Calculated properties

cubic Sc₂Th₂O₇ in Fd3̄m, no. 227 / r2SCAN / calculated band gap: 3.67 eV
tetragonal AlZr₂SiSe₂ in P4̄m2, no. 115 / r2SCAN / bulk modulus: 112 GPa
monoclinic SrLaScZrO₆ in Pc, no. 7 / r2SCAN / density: 5.60 g/cm³ / energy above competing phases: 7 meV/atom / cohesive energy: 6.94 eV/atom
monoclinic CdF₂·H₂O in P2₁, no. 4 / r²SCAN+rVV10 / net magnetic moment: 0.00 μB/atom
cubic Mn₃GaN in Pm3̄m, no. 221 / r2SCAN / bulk modulus: 110 GPa
MgMnSi in P4/nmm / r2SCAN / largest atomic moment: 3.30 μB / magnetisation: 0.00 T / size of the spin polarisation at Fermi level: 0.00 % / lead of parallel spins over the best other order: -76 meV per magnetic atom
triclinic Pt₄Br₅F₁₁ in P1, no. 1 / r²SCAN+rVV10 / formation energy: -1.13 eV/atom
tetragonal Pd₄Se in P4̄2₁c, no. 114 / HSE06 / calculated band gap: 0.00 eV; vs lab value: band gap = 0 eV (a metal, no gap)
SrAg2GeSe4 in I222 / r²SCAN+rVV10 / formation energy: -0.79 eV/atom
monoclinic ThB₄O₈ in C2/c, no. 15, ion: O, by: vacancy, directions: 1 / HSE06 (on a learned potential's structures, which DFT didn't relax again where its forces were small, with any size correction from that potential's own relaxations, and in HSE06's lattice) / migration barrier for O by vacancies along the easiest path, by HSE06: 2.33 eV
W3MoC4 in P63/mmc / r2SCAN / net magnetic moment: 0.00 μB/atom
triclinic TlBiMoO₅ in P1̄, no. 2 / r2SCAN / bulk modulus: 20 GPa
tetragonal Li₂MgC₃ in P4̄n2, no. 118 / HSE06 / calculated band gap: 2.19 eV
SrLa7Zr6N14 in R-3, compare: mixture / PBEsol / volume in PBEsol: 14.71 Å³ per atom / formation energy in PBEsol: -1.583 eV per atom
rhombohedral Sn₂TeI₂ in R3̄m, no. 166 / HSE06 / calculated band gap: 1.26 eV
Ba3Si2Te2 in P2/c / r²SCANh / formation energy: -1.34 eV/atom
monoclinic YInS₂ in C2/m, no. 12 / HSE06 / calculated band gap: 1.13 eV
triclinic TlRe₈Te₈Se₈Cl₃₁ in P1, no. 1 / HSE06+D3 / net magnetic moment: 0.00 μB/atom
B3AsP2 in Cc / r2SCAN / net magnetic moment: 0.00 μB/atom
tetragonal Y₃ZrPt₁₂(1 1 4) in P4/mmm, no. 123 / r2SCAN / surface energy: 1.80 J/m2
triclinic BiGe₇O₁₅F in P1, no. 1, without spin polarization / HSE06 / formation energy: -1.64 eV/atom
TiBeSi in P63/mmc, (10-14) surface, slab: large / r2SCAN / adsorption energy of Cl by r2SCAN: -2.49 eV / adsorption energy of OH by r2SCAN: -2.35 eV / adsorption energy of Cl less that of OH by r2SCAN: -0.14 eV
tetragonal LiTa₃Os₄(2 1 2) in I4₁/amd, no. 141 / r2SCAN / work function: 4.11 eV
cubic ReMn₇Co₁₆Si₈ in Fm3̄m, no. 225 / r2SCAN / formation energy: -0.44 eV/atom
trigonal Ni₄Co₂O₅(O₂) in P3̄m1, no. 164 / r²SCAN+U / density: 6.31 g/cm³
orthorhombic Ba₂Bi₂O₇ in Imma, no. 74 / r²SCAN+rVV10 / net magnetic moment: 0.00 μB/atom
triclinic Li₂Ba₂Mg₂Al₂GeSiN₈ in P1, no. 1 / DD-r²SCANH with spin-orbit coupling / calculated band gap: 4.35 eV
Lu27In7ZrN35 in P3, (10-10) surface / r2SCAN / surface energy: 2.07 J/m2
Ta2Ga3Ge in Amm2, (115) surface / r2SCAN / surface energy: 1.72 J/m2
monoclinic HgZn₃Ga₄As₄Te₄ in Pm, no. 6 / r²SCAN+rVV10 / calculated band gap: 0.74 eV
Mn3GeC in Pm-3m / r2SCAN / bulk modulus: 100 GPa
cubic Lu₄C₃ in I4̄3d, no. 220 / HSE06 / calculated least direct gap: 1.15 eV / calculated band gap with spin-orbit coupling: 1.12 eV